DFT results

PBEsol run on Si at the Σ3 (111)[1-10] symmetric tilt grain boundary in bcc Mo, one solute atom per 0.69 nm² (remark: the same calculation in r2SCAN missed its lab check) finished: impurity segregation energy from substitutional solution in bulk molybdenum, energetically most favourable site (negative if bound) = -0.81 eV
r2SCAN+rVV10 run on monoclinic ZrO2(001) ALD starting surface with 7.5 bridging hydroxyls (OH) per nm², reaction O-H* + AlEt3 → O-AlEt2* + C2H6 (first ligand exchange), 1.07 nm² supercell (remark: not checked against measurements) finished: E_ads of the unreacted molecule (negative = bound) = -1.92 eV, reaction energy from separated reactants to separated products = -2.49 eV, reaction energy from separated reactants to separated products, best site found = -3.40 eV, product-complex energy relative to the separated reactants (products adsorbed, not yet desorbed) = -2.83 eV, desorption energy of the gas-phase product = 0.34 eV
RPBE//rev-vdW-DF2 run on an adlayer of atomic F on Pt(111), 1.29 nm² cell (remark: at best metastable in rev-vdW-DF2; may be far too high, as forms that rebuild the surface were set aside) finished: average formation energy per adsorbate at a coverage of 19.4 nm⁻², relative to gas-phase F2 = -0.67 eV
r2SCAN run on H interstitial in amorphous In-Ga-Zn-O (In:Ga:Zn = 1:1:4), realization no. 6 of the 156-atom cell (remark: a learned potential made the glass; not checked against measurements) finished: mean O-site energy relative to the most stable form identified, over all O sites, +1 charge state = 0.79 eV, σE over all O sites, q = +1 = 0.33 eV
a collision-limit estimate on PBE0-D3(BJ) run on the gas-phase reaction [Ca(OEt)2]2 → 2 Ca(OEt)2 (remark: not checked against measurements) finished: log10(k∞,max/s⁻¹) at 200 °C = -5.5, log10(k∞,max/s⁻¹) at 300 °C = -0.8, log10(k∞,max/s⁻¹) at 400 °C = 2.5
HSE06 on r2SCAN geometries run on amorphous In-Ga-Zn-O (In:Ga:Zn = 1:3:6), O atom (neighbours Ga at 1.87 Å (which has 4 O), Ga at 1.88 Å (4 O), Zn at 2.07 Å (4 O); 3.44 Å from the defect) at interstitial H (charge -1; as H on metal; nearest metals Zn at 1.6 Å, Ga at 2.4 Å, Zn at 2.8 Å, Zn at 2.9 Å and Zn at 3.0 Å) (remark: such values missed their lab check; a learned potential made the glass; usually not the lowest form at this charge) finished: ¹⁷O quadrupole coupling constant (C_Q) = 3.81 MHz, asymmetry parameter of the nuclear quadrupole interaction = 0.57
PBEsol on r2SCAN geometries run on an extra Mo atom in amorphous Si2N2O, charge +3, Fermi level at mid-gap, mean over cells' lowest sites (remark: not checked against measurements; a learned potential made the glass; the guest binds to a flaw of the glass in some cells) finished: solution energy relative to bulk Mo = 6.55 eV, E_sol (ref. free Mo atom) = -0.57 eV
r2SCAN+rVV10 run on freestanding corundum-type Ga2O3 (α phase, R-3c) nanosheet with (11-20) faces and a thickness of 3 cation layers, indices in the a, b, c = 5.0, 5.0, 13.4 Å setting, adsorbate-free (remark: not checked against measurements; it may have no barrier to the lower form; only metastable) finished: average metal–oxygen bond distance for surface O bonded to 2 cations = 1.81 Å, average Bader charge of 2-fold coordinated surface O = -1.23 e, average metal–oxygen bond distance for surface O bonded to 3 cations = 1.94 Å, average Bader charge of 3-fold coordinated surface O = -1.25 e, average metal–oxygen bond distance for surface O bonded to 4 cations = 2.07 Å, average Bader charge of 4-fold coordinated surface O = -1.30 e
a collision-limit estimate on CCSD(T)//PBE0-D3(BJ) run on gas-phase reaction Bi(SH)3 → Bi(SH)2 + SH (remark: not checked against measurements) finished: log10(k∞,max/s⁻¹) at 200 °C = -6.9, log10(k∞,max/s⁻¹) at 300 °C = -2.7, log10(k∞,max/s⁻¹) at 400 °C = 0.3
PBE0-D3(BJ)//ωB97X-D3(BJ) run on gas-phase reaction Si(CH3)3(OCH3) + Si(CH3)(OSiH3)3 → Si(CH3)4 + Si(OCH3)(OSiH3)3, second reactant: a molecular model of a methyl; surface modeled: a low-k organosilicate (remark: not checked against measurements) finished: activation enthalpy at 298 K relative to the separated reactants on the singlet surface = 219.7 kJ/mol
rev-vdW-DF2 run on reaction Ru(dmbd)(CO)2* → Ru(dmbd)(CO)* + CO* on Ru(10-11), dmbd: 2,3-dimethylbutadiene finished: Ru-C bond length in the transition state (breaking bond) = 2.33 Å, ν‡ (magnitude of the imaginary frequency, fixed slab) = 60 cm⁻¹, total net Bader charge of the adsorbed species in the TS geometry = -0.67 e, ΔZPE‡ (forward) = 0.00 eV
harmonic transition-state theory on r2SCAN+rVV10//rev-vdW-DF2 run on the reaction SiCl3I* → SiCl3* + I* on Co/Si-terminated CoSi(100) (remark: the same calculation in rev-vdW-DF2 missed its lab check on barriers; the slab's lower magnetic state isn't used) finished: base-10 logarithm of the forward reaction rate constant in s⁻¹ at 200 °C = 10.7, base-10 logarithm of the forward reaction rate constant in s⁻¹ at 300 °C = 11.0, base-10 logarithm of the forward reaction rate constant in s⁻¹ at 400 °C = 11.3, log₁₀(k_−1/s⁻¹), reverse step, per site with θ = 1 for each reacting adsorbate, T = 300 °C = -1.4, log10 of the reactive sticking probability at 300 °C = 0.0
harmonic transition-state theory on RPBE//rev-vdW-DF2 run on the reaction CH3N(C)CHC* → CH3NC* + CHC* on Ni(111) finished: base-10 logarithm of the forward reaction rate constant in s⁻¹ at 200 °C = 0.4, base-10 logarithm of the forward reaction rate constant in s⁻¹ at 300 °C = 2.7, base-10 logarithm of the forward reaction rate constant in s⁻¹ at 400 °C = 4.3, log₁₀(k_−1/s⁻¹), reverse step, per site with θ = 1 for each reacting adsorbate, T = 300 °C = -0.4
optB88-vdW//PBE0-D3(BJ) run on the gas-phase reaction MoO2I2 → MoOI2 + O (remark: not checked against measurements) finished: heat of reaction, ΔH, at 298 K = 659.7 kJ/mol
transition-state theory on optB88-vdW//r2SCAN+rVV10 run on TiN(100) (clean surface), reaction RuCp2 → C10H9Ru* + H* (by C-H scission, on the surface's metal atoms; RuCp2 = bis(cyclopentadienyl)ruthenium) at a full inhibitor layer of ethanol (bound by EtOH → C2H5O* + ½ H2; 6.7 per nm²), 1.78 nm² supercell, gas pressure 10 Pa (remark: not checked against measurements; from a constrained structure, not a true saddle; with estimated vibrations) finished: kB T² d ln k/dT for the reaction from the adsorbed state at 250 °C = 3.25 eV, log10 of the forward rate constant from the adsorbed state (s⁻¹) at 250 °C = -18.5, log10 of the reactive sticking probability at 250 °C = -30.0
RPBE//rev-vdW-DF2 run on SiI3OH* → SiI2OH* + I* on the Si-terminated (10-11) surface of hexagonal MoSi2 (remark: the reactant is unbound in this method, so this means little) finished: barrier height from the adsorbed reactant to the transition state = 0.90 eV
PBE0-D3(BJ)//ωB97X-D3(BJ) run on gas-phase negative ion formation via e⁻ + WClBr3 → WBr3⁻ + Cl (remark: not checked against measurements) finished: thermodynamic threshold energy at 0 K = 1.88 eV
HSE06 ΔSCF on r2SCAN geometries run on amorphous InGaZnO4 (cooled at 270 K/ps), nearest metal to an H on metal at an O vacancy holding two H (charge +2) (remark: not checked against measurements; a learned potential made the glass; without the cell's charged background, about 0.2 eV higher per unit of positive charge; some sites include a lasting rearrangement of the glass) finished: mean shift in Ga 2p core-electron binding energy (ΔCEBE) across 5 sites where the atom is gallium, measured from that element's average in the defect-free film = 0.42 eV, lowest Ga 2p binding energy shift among 5 Ga sites with respect to the Ga average in the defect-free film = 0.19 eV, ΔBE(Ga 2p) relative to the Ga mean in the defect-free film (max of 5 Ga sites) = 0.63 eV
scalar-relativistic PBE0 run on isolated I⁰–Lu⁰ atom pair, lowest state found, E(AB) − E(A) − E(B) (remark: not checked against measurements) finished: interatomic potential energy U(r) at r = 1.5 Å = 40.78 eV, interatomic potential energy U(r) at r = 1.6 Å = 27.46 eV, interatomic potential energy U(r) at r = 1.8 Å = 10.89 eV, interatomic potential energy U(r) at r = 2 Å = 2.614 eV, interatomic potential energy U(r) at r = 2.2 Å = -1.488 eV, interatomic potential energy U(r) at r = 2.4 Å = -3.397 eV
optB88-vdW//rev-vdW-DF2 run on reaction NiCp(NO)* → Ni(NO)* + (Cp)* on Si-terminated NiSi2(111) (remark: this method puts whole depositions too far uphill) finished: ΔrE for separately adsorbed species = 0.14 eV
r2SCAN-D4//ωB97X-D3(BJ) run on gas-phase dissociative electron attachment e⁻ + Ga(OEt)2 → Ga(OEt) + OEt⁻ (remark: not checked against measurements) finished: thermodynamic threshold energy at 0 K = 0.06 eV
r2SCAN+rVV10//rev-vdW-DF2 run on OH adsorbed on Ir(111) precovered with 1.9 (EtCp) per nm², 1.61 nm² cell (remark: the same calculation in rev-vdW-DF2 missed its lab check on clean surfaces; the clean surface's cell may differ in width) finished: ΔE_ads relative to the clean surface (positive = weaker adsorption) = -0.04 eV
r2SCAN run on monoclinic HfO2 (P21/c), C on O's site next to S on O's site, charge +4, at a 3-fold site of O, C1 symmetry, local vibrational mode: the highest of 3, mainly a stretch of O-C (remark: its lab check passed, but had no case like this) finished: ¹²C→¹³C isotope shift of the harmonic frequency for the defect's C atom = -31.4 cm⁻¹, harmonic wavenumber shift Δν for ¹⁸O-for-¹⁶O substitution at one oxygen atom 1.30 Å from the defect's carbon = -25.6 cm⁻¹
r2SCAN+rVV10//rev-vdW-DF2 run on elementary step BBB* + * → B2* + B* on tetragonal WSi2(112) with Si termination (remark: the same calculation in rev-vdW-DF2 missed its lab check; the surface itself rearranges; a lower path, on which other bonds change too, may exist; only an estimate, as no saddle converged) finished: barrier height from the adsorbed reactant to the transition state = 1.19 eV